At the r²SCAN level, TlAgGeH6 in P312 shows a V/N of 12.7 A^3/atom.
According to SevenNet-0 (machine-learned potential), Sb2CrO2S3 in I4/mmm has a V/N of 16.3 A^3/atom.
At the HISS level, Li2MgSnS4 in P2/m shows a V/N of 17.7 A^3/atom.
According to PBEsol, Ga3RhSr in I4mm has a V/N of 19.8 A^3/atom.